Compound	Space group	Case	Method	Remark	max. stable charge state q [e]	Lowest stable defect charge state [e]
alpha-GeTe	R3m	Si on Te's site	DD-RSH-CAM	a further charge may be stable; this method missed its lab check	0.00	-2